First-principles data

transition-state theory on HSE06-D3(BJ)//r²SCAN+rVV10 run on a-SiO2 with an OH site density of 4.1 sites/nm², reaction [C4H12NSi]* + Ru(C6H6)(chd) → [C4H12NSi]Ru(C6H6)* + chd (Ru(C6H6)(chd) = (benzene)(1,3-cyclohexadiene)ruthenium) at a full inhibitor layer of bis(dimethylamino)dimethylsilane (bound by SiMe2(NMe2)2 + H* → SiC4H12N* + C2H7N; 2.1 per nm²), 1.45 nm² slab cell, gas phase at 10 Pa (remark: not checked against measurements; from a constrained structure, not a true saddle; one patch of a glass that a learned potential made; the slab has a lower form; the true top may be higher; with estimated vibrations) finished: log10[k(250 °C)/s⁻¹] for the adsorbed precursor state reacting = -20.4